When the (100) face of MgLaIrSi2 in I-4m2 (6.2 Å film) is calculated with HSE, the E_vac − EF is 3.70 eV. When La6AgGa in I4/mmm is calculated with DFT-LDA, the average DOS within approximately ±0.2 eV of the Fermi level is 1.179 states/eV per atom.